Simulation summary

| compound | space group | system | method | distance from the Bi atom to its nearest neighbour, S (charge 0) [Å] | displacement of the Bi atom from the lattice site (charge 0) [Å] | distance from the Bi atom to its nearest neighbour, S (charge -1) [Å] | displacement of the Bi atom from the lattice site (charge -1) [Å] | distance from the Bi atom to its nearest neighbour, S (charge -2) [Å] | displacement of the Bi atom from the lattice site (charge -2) [Å] |
|---|---|---|---|---|---|---|---|---|---|
| tungstenite (WS$_{2}$) | P6$_{3}$/mmc | Bi on the W site | DD-RSH-CAM | 2.58 | 0.11 | 2.61 | 0.10 | 2.63 | 0.05 |